Simulation summary

indium gallium zinc oxide (InGaZnO4) (space group P2/m), pair made of Sn incorporated on the Ga sublattice and a Ga vacancy defect (SnGa–VGa), cation-ordered structure, total magnetic moment 1 μB for q = +1 and 2 μB for q = 0, metastable configuration at q = +1 | r2SCAN (remark: may be a broken-symmetry spin state; one charge is never the lowest (negative U); the spin is unsure; one charge would lose its carrier to a band; from an extrapolated curve; such values missed their lab check) | Franck–Condon energy E_FC in final charge state +1, from the ground-state geometry of initial charge state 0 0.38 eV | mean number of phonons emitted (Huang–Rhys factor) on relaxing in charge state +1 from the charge 0 geometry 10
ZnF2(110), reaction Zn(THF)* + 2 F* → Zn vacancy + ZnF2(THF)(g) at a top Zn atom (originally bonded to 5 F), 1.65 nm² cell | HSE06-D3(BJ)//r2SCAN+rVV10 (remark: not checked against measurements) | energy required for desorption of the etch product 4.13 eV
amorphous In-Ga-Zn oxide (In:Ga:Zn = 2:1:1), In atom (bonded to 6 O at 2.14 to 2.41 Å), defect-free, quenched sample 8 | r2SCAN with semicore states (remark: such values missed their lab check, which had only other elements; a learned potential made the glass) | quadrupole coupling constant C_Q of ¹¹⁵In 243 MHz
2H-WS2 (space group P63/mmc), C on S's site, net spin 0 μB at charge 0 and 1 μB at charge -1 | DD-r2SCAN | (-/0) acceptor level above the valence band 0.49 eV | (-/0) acceptor level below the conduction band 1.02 eV
a-In–Ga–Zn–O with cation ratio In:Ga:Zn = 4:1:1, O atom (bonded to 1 In and 2 Ga; 3.31 Å from the defect) at interstitial H (charge +1; as a hydroxyl; nearest metals Zn at 2.3 Å, Ga at 2.5 Å, In at 2.6 Å, In at 3.4 Å and In at 3.4 Å) | r2SCAN (remark: not checked against measurements; a learned potential made the glass; includes a lasting rearrangement of the glass; without the cell's charged background, about 0.2 eV higher per unit of positive charge; with the core hole its sign may differ) | initial-state oxygen 1s core-electron binding energy minus its mean value in the film without defects -0.11 eV | initial-state contribution to the O 1s binding energy shift, referenced to the same atom with no defect present -0.04 eV
gaseous WCl3Br, name: bromotrichlorotungsten | G0W0@ωB97X-D3(BJ)//ωB97X-D3(BJ) (remark: not checked against measurements) | binding energy of the occupied level numbered 13 from the HOMO, degenerate sets counted once 24.4 eV | binding energy of the occupied level numbered 14 from the HOMO, degenerate sets counted once 25.2 eV | binding energy of the occupied level numbered 15 from the HOMO, degenerate sets counted once 25.5 eV
splitting of surface-bound MoOCl into surface-bound MoCl and one oxygen adatom on the molybdenum/silicon-terminated (110) face of tetragonal MoSi2 | rev-vdW-DF2 (remark: the saddle has no imaginary mode on a rigid slab) | r(Mo···O) of the scissile bond in the transition structure 2.66 Å | transition-state net Bader charge of the adsorbate -1.73 e | E_ZPE(TS) − E_ZPE(IS) -0.03 eV
galena (lead sulphide), Si incorporated on the S sublattice (SiS) | r2SCAN+rVV10 | no. of unpaired electrons for defect charge -1 1 | no. of unpaired electrons for defect charge -2 0.0